{"compound": "BaMg2Si2O7", "space_group": "C2/c", "system": "+4.5% biaxial strain in the (001) plane", "method": "HSE06 hybrid DFT", "remark": "doubtful", "lowest optical-branch frequency at the BZ center (negative for an imaginary mode) [1/cm]": 44.92}
{"compound": "Mn1 Mo1 O6 Sr2", "space_group": "I4/m", "method": "PET-OMat-S (machine-learned potential)", "lowest optical-branch frequency at the BZ center (negative for an imaginary mode) [1/cm]": -43.58}
{"compound": "Co4 In1 Sb1 Sn2", "space_group": "I4/mmm", "method": "r2SCAN meta-GGA", "lowest optical-branch frequency at the BZ center (negative for an imaginary mode) [1/cm]": -113.3}
{"compound": "O2 Sn1 Zn1", "space_group": "P2₁/m", "method": "MACE-MPA-0+D3(BJ) (machine-learned potential)", "lowest optical-branch frequency at the BZ center (negative for an imaginary mode) [1/cm]": 61.56}
{"compound": "Co1 Fe8 Ni1", "space_group": "P3m1", "method": "EAM (force field)", "lowest optical-branch frequency at the BZ center (negative for an imaginary mode) [1/cm]": 30.01}
{"compound": "Co5 Ge6 Ni1 Zr1", "space_group": "Cmm2", "method": "MACE-MPA-0 (machine-learned potential)", "lowest optical-branch frequency at the BZ center (negative for an imaginary mode) [1/cm]": -46.43}
{"compound": "Au1 Pt3", "space_group": "Pm-3m", "method": "EAM (force field)", "lowest optical-branch frequency at the BZ center (negative for an imaginary mode) [1/cm]": 85.78}
{"compound": "Ti2 Zn1 Zr2", "space_group": "Cmmm", "method": "DFT (PBEsol)", "lowest optical-branch frequency at the BZ center (negative for an imaginary mode) [1/cm]": 83.26}
{"compound": "Ba1 O8 Se2 Tl2", "space_group": "R-3m", "method": "HISS+SOC", "lowest optical-branch frequency at the BZ center (negative for an imaginary mode) [1/cm]": -36.68}
{"compound": "Al3 Sc5", "space_group": "I4/mcm", "method": "PET-OMat-S (machine-learned potential)", "lowest optical-branch frequency at the BZ center (negative for an imaginary mode) [1/cm]": 94.95}
{"compound": "Ga2 Ge1 Ir4 Sn1 Sr4", "space_group": "I4mm", "method": "PET-OMAD-S (machine-learned potential)", "lowest optical-branch frequency at the BZ center (negative for an imaginary mode) [1/cm]": 52.26}
{"compound": "C4H8N2OS", "space_group": "P21/c", "method": "r2SCAN+D3(BJ)", "lowest optical-branch frequency at the BZ center (negative for an imaginary mode) [1/cm]": 31.06}
{"compound": "MgWN2", "space_group": "P63/mmc", "method": "HSE06 hybrid DFT", "lowest optical-branch frequency at the BZ center (negative for an imaginary mode) [1/cm]": 92.95}
{"compound": "Co3 Fe2 Mn1 Ni2", "space_group": "Cmmm", "method": "DFT (PBEsol)", "remark": "not the ground state", "lowest optical-branch frequency at the BZ center (negative for an imaginary mode) [1/cm]": 152.6}
{"compound": "Nb2 V1 W1", "space_group": "P4/mmm", "method": "MACE-MPA-0 (machine-learned potential)", "lowest optical-branch frequency at the BZ center (negative for an imaginary mode) [1/cm]": 111.6}
{"compound": "Al2 Co3 Nb1", "space_group": "P4/mmm", "method": "SevenNet-0 (machine-learned potential)", "lowest optical-branch frequency at the BZ center (negative for an imaginary mode) [1/cm]": 76.78}
{"compound": "Au1 K3 O2 Te1 Tl2", "space_group": "P-4m2", "method": "DFT (PBEsol)", "lowest optical-branch frequency at the BZ center (negative for an imaginary mode) [1/cm]": -115.1}
{"compound": "Cu1 Pd2 Zr3", "space_group": "Cmmm", "method": "EAM (force field)", "remark": "doubtful: it relaxed to a cell whose proportions differ from the given one's by over 8%", "lowest optical-branch frequency at the BZ center (negative for an imaginary mode) [1/cm]": 29.51}
{"compound": "SnCd2HgS4", "space_group": "I-42m", "method": "DFT (PBEsol)", "lowest optical-branch frequency at the BZ center (negative for an imaginary mode) [1/cm]": 38.82}
{"compound": "Na2AlH5", "space_group": "P4/mmm", "method": "DFT (PBEsol)", "lowest optical-branch frequency at the BZ center (negative for an imaginary mode) [1/cm]": -266.9, "average high-frequency dielectric constant": 3.163, "long-wavelength index of refraction (isotropic average)": 1.779}
{"compound": "Be1 Mn1 Se1 Te1", "space_group": "P3m1", "method": "MACE-MPA-0 (machine-learned potential)", "lowest optical-branch frequency at the BZ center (negative for an imaginary mode) [1/cm]": 21.33}
{"compound": "Ag1 B1 N4 Si4", "space_group": "P-43m", "method": "DFT (PBEsol)", "lowest optical-branch frequency at the BZ center (negative for an imaginary mode) [1/cm]": -51.35, "birefringence Δn (n_e − n_o)": 0.000}
{"compound": "Al5 Nb1 W2", "space_group": "I4/mmm", "method": "PET-OMAD-S (machine-learned potential)", "lowest optical-branch frequency at the BZ center (negative for an imaginary mode) [1/cm]": 92.95}
{"compound": "Nb1 W4", "space_group": "I4/m", "method": "HISS", "lowest optical-branch frequency at the BZ center (negative for an imaginary mode) [1/cm]": 153.8}
{"compound": "Cd1 K2 Pb1", "space_group": "Cmcm", "method": "SG4", "lowest optical-branch frequency at the BZ center (negative for an imaginary mode) [1/cm]": 38.85}
{"compound": "Co3 Cu1 Ni2", "space_group": "C2/m", "method": "SevenNet-0 (machine-learned potential)", "lowest optical-branch frequency at the BZ center (negative for an imaginary mode) [1/cm]": 109.1}
{"compound": "Cl6 Li1 Na1 Sn2", "space_group": "R3", "method": "r2SCAN meta-GGA", "lowest optical-branch frequency at the BZ center (negative for an imaginary mode) [1/cm]": 49.73}
{"compound": "MgIn2Se2S2", "space_group": "C2", "method": "MACE-MPA-0+D3(BJ) (machine-learned potential)", "lowest optical-branch frequency at the BZ center (negative for an imaginary mode) [1/cm]": 69.70}
{"compound": "TiCr2TaC2", "space_group": "P63/mmc", "method": "PET-OMat-S (machine-learned potential)", "lowest optical-branch frequency at the BZ center (negative for an imaginary mode) [1/cm]": -30.17}
{"compound": "Co1 Cr5", "space_group": "Cmmm", "method": "MEAM (force field)", "lowest optical-branch frequency at the BZ center (negative for an imaginary mode) [1/cm]": 93.97}
{"compound": "Al1 Cs1 S2", "space_group": "R-3m", "method": "MACE-MPA-0 (machine-learned potential)", "lowest optical-branch frequency at the BZ center (negative for an imaginary mode) [1/cm]": 76.23}
{"compound": "C8 Sc3 Ti5", "space_group": "R-3m", "method": "PET-OMat-S (machine-learned potential)", "lowest optical-branch frequency at the BZ center (negative for an imaginary mode) [1/cm]": 219.2}